When Nb at the [1-210](10-12) STGB in hcp Ru (tilt axis [1-210], boundary plane (10-12)) (Γ = 1/0.69 atoms/nm²) is calculated with r²SCAN (remark: not checked against measurements), the segregation energy to the free surface, referenced to a substitutional solute in bulk Ru, most favourable site on either fracture surface (negative favours segregation) is -0.53 eV.